Simulation summary

r2SCAN+rVV10 run on zinc blende Zn0.67Mg0.33O with La on 4.17% of the cation sites and compensating vacancies on 2.08% of the cation sites, stress-free, one quasi-random Zn29Mg16La2O48 cell finished: cell volume divided by the number of cation sites = 23.88 Å³
r2SCAN+rVV10 run on polar orthorhombic (Pca21) ZrO2 with In on 6.25% of the cation sites and compensating vacancies on 1.56% of the O sites, (001) film at -2% biaxial strain, one quasi-random Zr30In2O63 cell, uniform polarization reversal with the polar and spacer layers swapping roles finished: transition-state cell volume normalized per cation site = 33.13 Å³, calculated energy band gap (at the transition state) = 4.1 eV
r2SCAN+rVV10 run on NaCl-type AlN with 25% Be and 25% Sn substitution on the cation sublattice, stress-free, one quasi-random Al24Be12Sn12N48 cell finished: cell volume divided by the number of cation sites = 18.70 Å³
r2SCAN+rVV10 run on polar orthorhombic (Pca21) ZrO2 with Sn on 6.25% of the cation sites, (001) film at -2% biaxial strain, one quasi-random Zr30Sn2O64 cell, lowest unconstrained path found for polarization reversal in 32 formula units finished: transition-state cell volume normalized per cation site = 32.99 Å³, calculated energy band gap (at the transition state) = 4.3 eV
r2SCAN+rVV10 run on antipolar orthorhombic (Pbca) HfO2 with Sc on 6.25% of the cation sites and compensating vacancies on 1.56% of the O sites, clamped to the polar phase's (001) plane at -1% biaxial strain, in its own lowest orientation, one quasi-random Hf30Sc2O63 cell finished: cell volume divided by the number of cation sites = 32.65 Å³, σin-plane, mean (+ tensile, − compressive) = -3.3 GPa
r2SCAN+rVV10 run on Ag-doped polar orthorhombic Hf0.5Zr0.5O2 (Pca2₁) with Ag on 6.25% of cation sites and charge-compensating vacancies on 4.69% of O sites, stress-free, one quasi-random Hf15Zr15Ag2O61 cell finished: cell volume divided by the number of cation sites = 33.67 Å³, mean displacement of the anions along the polar axis from the cubic fluorite positions = 0.225 angstrom
r2SCAN+rVV10 run on polar orthorhombic (Pca21) ZrO2 with Al on 3.12% of the cation sites and Cl on 1.56% of the anion sites, stress-free, one quasi-random Zr31AlO63Cl cell, uniform polarization reversal through the tetragonal structure finished: transition-state cell volume normalized per cation site = 34.25 Å³, calculated energy band gap (at the transition state) = 4.5 eV